{"compound": "clean Si(001)-(2×1) surface", "system": "reaction Si3H8(g) → Si3H7* + H* (dissociative adsorption) at the two atoms of one dimer (bare Si and bare Si), slab model with a 2.36 nm² lateral cell", "method": "r2SCAN+rVV10", "d(Si–Si) at the TS (bond formed) [Å]": 2.98, "d(H–Si) at the TS (bond formed) [Å]": 1.63, "d(Si–H) at the TS (bond cleaved) [Å]": 1.68, "lower bound on the TS imaginary frequency [cm^-1]": 118}
{"compound": "bilayer of α-In2Se3 (fourfold side down) in AbBcA BaAcB stacking", "system": "stacking written from the bottom layer up, anion sites capitalized", "method": "LDA", "remark": "not checked against measurements; rough, as the gap is nearly or fully closed; a layer's own planes slip at some shifts, so it may keep its form only by symmetry", "VBM relative to the vacuum level above [eV]": -6.486, "E_CBM w.r.t. the vacuum above the top surface [eV]": -6.565}
{"compound": "an O vacancy near the interface of HfO2/SiO2 on Si(001)", "system": "0.5 Å into the amorphous SiO2 from interface 2, the first interface of SiO2 with HfO2, at a site bonded to 2 Hf + 1 Si", "method": "HISS", "remark": "one site in one model; the defect moves or rebonds away from this site; the same calculation in HSE06 missed its lab check", "(+2/0) charge transition level above the Si VBM [eV]": 1.10}
{"compound": "bare RuAl(110)", "system": "reacted GeCl4 (split into ClGe (on Ru) and 3 × Cl (on Al and Ru)), coverage 1.00 per nm²", "method": "r2SCAN on r2SCAN+rVV10 geometries", "remark": "other products may be lower", "work function after adsorption [eV]": 5.11}
{"compound": "amorphous indium gallium zinc oxide with an atomic ratio of In:Ga:Zn = 2:1:1", "system": "O atom (bonded to 2 In and 1 Ga; 3.94 Å from the defect) at interstitial H (charge +1; as a hydroxyl; nearest metals Zn at 2.5 Å, In at 2.6 Å, In at 2.7 Å, In at 2.9 Å and In at 3.2 Å)", "method": "r2SCAN", "remark": "not checked against measurements; a learned potential made the glass; without the cell's charged background, about 0.2 eV higher per unit of positive charge; with the core hole its sign may differ", "O 1s binding energy shift without final-state effects, relative to the O average in the defect-free film [eV]": 0.01, "initial-state O 1s core-level shift (CLS) from the same atom's binding energy in the pristine structure [eV]": 0.14}
{"compound": "Al₂O₃-on-silicon system with (001) substrate orientation", "system": "Al atom (bonded to 6 O at 1.85 to 2.10 Å; 6.2 Å into the amorphous Al2O3 from the interface) in a stack", "method": "PBEsol ΔSCF on HSE06 geometries", "remark": "atoms' shifts narrowly missed their lab check; one small model of the interface; the frozen core made Al's shifts 12% off in test molecules", "ΔE_B(Al 2p) referenced to the average line position inside the a-Al₂O₃ layer [eV]": -0.28, "initial-state (IS) term of the Al 2p core-level shift (CLS) with the mean line inside the amorphous Al₂O₃ taken as zero [eV]": -0.14, "Al 2p binding-energy shift due to final-state effects (reference: average line inside the amorphous Al₂O₃ film) [eV]": -0.14}
{"compound": "clean Ru(0001)", "system": "reaction [C2H5O]* + Hf(MeCp)2Me(OMe) → Me* + [C2H5O]Hf(MeCp)2(OMe) (Hf(MeCp)2Me(OMe) = methoxo(methyl)bis(methylcyclopentadienyl)hafnium) at a full inhibitor layer of ethanol (bound by EtOH → C2H5O* + ½ H2; 5.7 per nm²), 1.57 nm² of surface per supercell", "method": "r2SCAN+rVV10", "remark": "not checked against measurements; an unconfirmed saddle", "ΔE_TS (vs. separated reactants) [eV]": 1.31, "E_TS − E_IS, with the adsorbed state as initial state (IS) [eV]": 1.90}
{"compound": "alpha-quartz germania", "system": "Fᵢ", "method": "r2SCAN", "remark": "the guest may have taken a host atom's site; this charge state isn't settled", "Bader charge of the F atom in charge state +3 [e]": -0.73}
{"compound": "elementary step Al(CH₃)₂F* + * → Al(CH₃)F* + CH₃* on W(110)", "method": "r2SCAN+rVV10//rev-vdW-DF2", "remark": "the same calculation in rev-vdW-DF2 missed its lab check; no saddle, as the path falls straight to the products; the top lies below the separated reactants or products", "E_max(proposed path) − E(gas-phase reactant) [eV]": -2.41}
{"compound": "silicon dangling bond backed by two Si and one Ge near the interface of HfO₂/SiO₂ on Si₀.₇₅Ge₀.₂₅(001) biaxially strained to Si", "system": "0.4 Å into the Si0.75Ge0.25 from interface 1, the upper (001) face of Si0.75Ge0.25 against SiO2, total charge 0, reaction: among the atoms of Si• + HF, a step that breaks Ge-Si, Hf-F and O-H and forms Si-F and Si-H", "method": "RPBE + transition-state theory with a kT/h prefactor", "remark": "one path at one site in one model; a more direct path may be much lower; not checked against measurements", "log10 of the ZPE-corrected forward rate constant in s⁻¹ at 125 °C": -16.8, "log10 of the ZPE-corrected forward rate constant in s⁻¹ at 400 °C": -4.4, "log10 of the ZPE-corrected reverse rate constant in s⁻¹ at 125 °C": -8.7, "log10 of the ZPE-corrected reverse rate constant in s⁻¹ at 400 °C": 0.4}
{"compound": "4H-SiC", "space_group": "P63mc", "system": "Li on C's site, 4H polytype, quasi-cubic (k) C site, charge -1, Li relaxed off the site, like an interstitial beside a vacancy, no free-carrier scattering, 1e20 defects/cm³", "method": "HSE06 (partly with r2SCAN force constants) + T-matrix and Boltzmann transport", "remark": "the same calculation in r2SCAN missed its lab check on dopants that give free carriers; the defect's scattering is probably a little low; from a small supercell, whose images affect the defect strongly", "mean inverse phonon lifetime at 2 THz from defect-induced force-constant changes alone [ns⁻¹]": 0.40, "mean inverse phonon lifetime at 3 THz from defect-induced force-constant changes alone [ns⁻¹]": 2.2, "mean inverse phonon lifetime at 4 THz from defect-induced force-constant changes alone [ns⁻¹]": 8.0, "mean inverse phonon lifetime at 6 THz from defect-induced force-constant changes alone [ns⁻¹]": 93, "mean inverse phonon lifetime at 8 THz from defect-induced force-constant changes alone [ns⁻¹]": 200, "mean inverse phonon lifetime at 12 THz from defect-induced force-constant changes alone [ns⁻¹]": 200}
{"compound": "InGaZnO₄ quenched into the amorphous state at 3 K ps⁻¹", "system": "Zn atom (with a share of the trapped electrons; neighbours O at 1.94, 2.06 and 2.15 Å; nearest metal Ga at 2.44 Å; 1.74 Å from the defect) at an O vacancy (charge 0; the missing O was bonded to 1 In, 1 Ga and 2 Zn; nearest metals Zn at 1.7 Å, Ga at 1.8 Å, Zn at 2.3 Å, In at 2.4 Å and Zn at 2.9 Å)", "method": "LAK on r2SCAN geometries", "remark": "such values missed their lab check; a learned potential made the glass", "⁶⁷Zn NQCC (C_Q) [MHz]": 23.7, "electric field gradient asymmetry parameter": 0.70}
{"compound": "SiFCH₃(ads) → SiCH₃(ads) + F(ads) on NiSi(111) with mixed Ni/Si termination", "method": "optB88-vdW//rev-vdW-DF2", "remark": "the same calculation in rev-vdW-DF2 missed its lab check", "activation energy (E_a) relative to the adsorbed reactant state [eV]": 0.52}
{"compound": "gaseous AsHCl2", "system": "name: dichloroarsine", "method": "CCSD(T)//ωB97X-D3(BJ)", "vertical ionization energy [eV]": 10.44}
{"compound": "beta-silicon nitride", "system": "Ge(Si)-C(N) associate, q = +1, N site (3 × Si, 1.73 Å)", "method": "r2SCAN", "Bader charge of one N atom 2.2 Å from the defect center (lower value of the 2 types at that distance) [e]": -2.11, "net Bader charge of one nitrogen atom located 2.2 Å from the center of the defect, for the higher-valued of 2 kinds of site there [e]": -1.87, "N Bader charge (one atom, 2.3 Å from the defect center) [e]": -2.12, "2-atom average of the Si net atomic charge (Bader) at 2.4 Å from the defect center [e]": 3.04, "N Bader charge (one atom, 2.5 Å from the defect center) [e]": -2.08, "Si Bader charge (one atom, 2.7 Å from the defect center) [e]": 3.08}
{"compound": "freestanding (101)-oriented tetragonal ZrO₂ (P42/nmc) thin film with a thickness of 5 cation layers", "system": "indexed with a = 3.6 Å, b = 3.6 Å, c = 5.2 Å, coverage of 4 H₂O per 45 Å² on each surface", "method": "LDA on r2SCAN+rVV10 geometries", "remark": "the same calculation in r2SCAN+rVV10 missed its lab check", "specific surface energy (mean of both faces, relative to the crystal and free H2O at 0 K) [J/m2]": -0.65, "energy of adsorption on the initially bare film, per H₂O (negative when energetically favoured) [eV]": -1.463}
{"compound": "N on O's site in amorphous In-Zn oxide (In:Zn = 2:1)", "system": "at an O site originally bonded to In at 2.07 Å, In at 2.15 Å, In at 2.23 Å, In at 2.52 Å, Fermi level at the conduction band minimum, against ½N2 and ½O2", "method": "HISS", "remark": "a learned potential made the glass; not checked against measurements, and a related check on crystals missed; a single hole may be bound too weakly; one site in one model", "E_form, charge state 0 [eV]": 4.77}
{"compound": "aqueous conversion of [NiF2(OH)(H2O)3]⁻ (distorted octahedral, triplet) to [NiF2(OH)(H2O)2]⁻ (square pyramidal, triplet)", "system": "balanced with H2O(l)", "method": "r2SCAN-D4/SMD//B3LYP-D4 with no outer waters", "remark": "not checked against measurements", "standard free energy change ΔG° at 25 °C [kJ mol⁻¹]": 10.0}
{"compound": "(Al + P)-doped rutile TiO₂ (16-f.u. cell, Ti sites substituted with 1 Al and 1 P)", "system": "lowest-energy configuration found, relaxed to zero stress, space group P1, parent rutile axes with a ≤ b", "method": "LDA", "remark": "not checked against measurements; the rutile cell can't hold a distortion that may lower it", "unit cell parameter a [Å]": 4.567, "unit-cell dimension b [Å]": 4.583, "cell length c [Å]": 2.901, "V_cell/Z [Å3]": 30.36, "maximum deviation of the cell angles from 90° [deg]": 0.6}
{"compound": "the gas-phase reaction YCp2(OtBu) → YCp2 + OtBu", "method": "ωB97M-V//PBE0-D3(BJ)", "remark": "not checked against measurements", "bond dissociation enthalpy, ΔH_298 [kJ mol⁻¹]": 494.9, "Δ_rG (298 K, 1 bar) [kJ mol⁻¹]": 443, "Δ_rG (500 K, 1 bar) [kJ mol⁻¹]": 404, "Δ_rG (700 K, 1 bar) [kJ mol⁻¹]": 366}
{"compound": "ZrGa₂", "space_group": "Cmmm, no. 65", "system": "r2SCAN-optimized geometry with lattice parameters a < c < b", "method": "PBEsol", "areal ballistic conductance for transport normal to the (111) plane [×10¹⁵ S/m²]": 0.421}
{"compound": "Sb_W in free-standing monolayer 2H-WS₂", "method": "r2SCAN+rVV10+SOC", "remark": "such values missed their lab check", "donor level (+1/0) above E_v [eV]": -0.16, "donor level (+1/0) below E_c [eV]": 1.87, "(+1/0) charge transition level relative to the vacuum level [eV]": -5.89, "acceptor level (0/-1) above E_v [eV]": 0.75, "acceptor level (0/-1) below E_c [eV]": 0.96, "(0/-1) charge transition level relative to the vacuum level [eV]": -4.98}
{"compound": "Ruddlesden-Popper-type Sr₃Ti₂O₇ with calcium substituting for 4 of the strontium atoms in 2 formula units", "system": "lowest arrangement found, stress-free, space group Cmc21, the ideal Ruddlesden-Popper cell's axes a ≤ b, single domain at 0 K and fixed strain", "method": "LDA", "remark": "the same calculation in r2SCAN+rVV10 missed its lab check; the cell is polar, so this may be a frozen ferroelectric's response", "smallest principal static dielectric constant ε_s,min": 26.5, "second-largest eigenvalue of the total (electronic + ionic) dielectric tensor": 59.6, "highest principal value of the static permittivity tensor": 84.3}
{"compound": "gaseous RhCl(PF3)", "system": "name: chloro(trifluorophosphine)rhodium", "method": "ωB97X-D3(BJ)", "remark": "a ground state's spin is unsure", "Hirshfeld atomic charge of Rh [e]": 0.35, "Hirshfeld atomic charge of Cl [e]": -0.39, "Hirshfeld charge of the trifluorophosphine ligand [e]": 0.05, "unpaired spin population on rhodium from Hirshfeld analysis": 1.91, "unpaired spin population on chlorine from Hirshfeld analysis": 0.05, "Hirshfeld spin population on the trifluorophosphine ligand": 0.04}
{"compound": "amorphous indium gallium zinc oxide with an atomic ratio of In:Ga:Zn = 3:1:2", "system": "In atom (bonded to 6 O at 2.09 to 2.35 Å), no defects, quench #7", "method": "HSE06 on r2SCAN geometries", "remark": "such values missed their lab check, which had only other elements; a learned potential made the glass", "¹¹⁵In quadrupole coupling C_Q (eQV_zz/h) [MHz]": -297}
{"compound": "Al–ligand bond cleavage in Al(N(CH₃)₃)* to give Al* + N(CH₃)₃* on Cu(111)", "method": "r2SCAN+rVV10//rev-vdW-DF2", "remark": "this method puts whole depositions too far uphill", "surface reaction energy ΔE, each adsorbate in its own cell [eV]": 0.43}
{"compound": "wurtzite AlN", "space_group": "P63mc", "system": "C on N's site next to interstitial H, in its lowest form at each charge", "method": "DD-r2SCAN", "remark": "not checked against measurements", "donor level (+1/0) above E_v [eV]": 1.01, "dε(+1/0)/dP, referenced to the VBM [meV/GPa]": -5, "shift per unit pressure of the (+1/0) trap depth measured from the conduction band edge, E_C − E_T [meV/GPa]": 49}
{"compound": "Hf₀.₅Zr₀.₅O₂ (polar orthorhombic Pca2₁) doped with La on 12.5% of the cation sublattice and charge-balanced by vacancies on 3.12% of O sites", "system": "coherently strained (111) film, 0% biaxial, disorder represented by one Hf₁₄Zr₁₄La₄O₆₂ quasirandom cell, single ferroelectric domain, 1-axis long, 3-axis parallel to the fluorite-referenced polarization", "method": "r2SCAN+rVV10", "remark": "not checked against measurements", "elastic stiffness C11 [GPa]": 298, "elastic stiffness C22 [GPa]": 348, "elastic stiffness C33 [GPa]": 355, "elastic stiffness C23 [GPa]": 139, "elastic stiffness C13 [GPa]": 135, "elastic stiffness C12 [GPa]": 119}
{"compound": "a-In-Ga-O (cation ratio In:Ga = 2:1)", "system": "In atom (bonded to 5 O; 3.14 Å from the defect) at an O vacancy holding one H (charge +1; as H on metal; the missing O was bonded to 2 In and 1 Ga; nearest metals In at 1.9 Å, In at 2.1 Å, Ga at 2.6 Å, Ga at 3.1 Å and Ga at 3.3 Å)", "method": "LAK on r2SCAN geometries", "remark": "such values missed their lab check, which had only other elements; a learned potential made the glass", "¹¹⁵In quadrupole coupling C_Q (eQV_zz/h) [MHz]": 309}
{"compound": "a-SiN:H with 20 at.% H (Si₄₄N₆₂H₂₆ model)", "system": "one H2O molecule, most stable site in a single supercell, center 2.06 Å from the nearest unperturbed host atom, shortest guest–host distance d(H–H) = 1.69 Å, static", "method": "r2SCAN+rVV10", "remark": "the glass is a bond-switching model; for the intact gas, which may also react with the glass", "total Bader charge of the molecule [e]": -0.07, "maximum bond length in the molecule [Å]": 0.997, "Δr_max of the host atoms [Å]": 0.66, "host strain energy [eV]": 0.13}
{"compound": "reaction Cu(hfac)2* → Cu(CF3C(O)CC(CF3)O)(hfac)* + H* on Al-terminated θ-CuAl2(001) precovered with 3.8 C2H5 per nm²", "system": "1.83 nm² cell, hfac: hexafluoroacetylacetonate", "method": "optB88-vdW//rev-vdW-DF2", "remark": "the same calculation in rev-vdW-DF2 missed its lab check on clean surfaces' barriers; the surface itself rearranges; the barrier may be too high, as the path starts above the reactants' lowest state; the layer rearranges into a higher form than its reference, and a lower one may exist", "activation energy (E_a) relative to the adsorbed reactant state [eV]": 2.52}
{"compound": "B–Cd pair (neutral atoms, isolated)", "system": "lowest state found, referenced to the free atoms", "method": "scalar-relativistic MP2", "remark": "not checked against measurements", "interaction energy at a separation of 0.125 Å [eV]": 10926.8, "interaction energy at a separation of 0.15 Å [eV]": 7947.2, "interaction energy at a separation of 0.2 Å [eV]": 4706.0, "interaction energy at a separation of 0.25 Å [eV]": 2977.2, "interaction energy at a separation of 0.3 Å [eV]": 1955.9, "interaction energy at a separation of 0.35 Å [eV]": 1335.4}